Compound  Space group  Functional  Remark  Heat of formation [eV per atom]
UNiSb2  P4/nmm  PBEsol  not the ground state  -0.3
SrRu2S6  P-31m  vdW-DF-cx  -  -0.8
AlMo<sub>3</sub>  No. 225  RPA@r2SCAN  -  0.0
Rh<sub>2</sub>Ga<sub>2</sub>Ge  No. 164  PBEsol  -  -0.5
V₂ReS₄Se₂  P3m1  HSE06+D3(BJ)  doubtful: it includes the strain energy of another functional's geometry  -0.8
Cs<sub>4</sub>Au<sub>2</sub>BiP  No. 38  HSE06  -  -0.5
GeSiC  No. 164  r2SCAN+rVV10  -  0.1
In<sub>2</sub>GeTe<sub>4</sub>  No. 119  PBEsol  -  -0.1
TiTa<sub>4</sub>Co<sub>5</sub>  No. 123  HSE06  doubtful: it includes the strain energy of another functional's geometry  0.1
Mn4CoPd15  P4/mmm  r2SCAN  doubtful: it includes the strain energy of another functional's geometry  -0.3
Sr<sub>2</sub>AsCl  No. 166  PBEsol  -  -1.7
Hf2TiWC4  C2/m  PBEsol  -  -0.8
C<sub>9</sub>H<sub>7</sub>As<sub>3</sub>  No. 2  HSE06+D3(BJ)  doubtful: it includes the strain energy of another functional's geometry  0.4
Mg<sub>5</sub>BeNiO<sub>8</sub>  No. 71  r2SCAN  -  -2.5
La<sub>4</sub>Tl<sub>3</sub>  No. 148  SOGGA  doubtful: it includes the strain energy of another functional's geometry  -0.4
MgZn<sub>3</sub>Cd<sub>6</sub>S<sub>2</sub>Te<sub>8</sub>  No. 1  MACE-MPA-0 (machine-learned potential)  -  -0.6
TiSnS2Se2  P-3m1  r2SCAN+rVV10  -  -0.9
SnSeS  No. 127  mBEEF  -  -0.1
TlSbF4  C2  LDA  doubtful: it includes the strain energy of another functional's geometry  -2.3
AgZnGaSe<sub>3</sub>  No. 8  MACE-MPA-0 (machine-learned potential)  -  -0.5
Mo<sub>2</sub>IrCo<sub>5</sub>  No. 38  MS-PBEl  -  -0.1
NbWCoCu  No. 25  PET-OMat-S (machine-learned potential)  -  0.1
CGeSi<sub>3</sub>  No. 44  PET-OMat-S (machine-learned potential)  -  0.2
UCr<sub>4</sub>C<sub>4</sub>  No. 87  SevenNet-l3i5 (machine-learned potential)  -  -0.3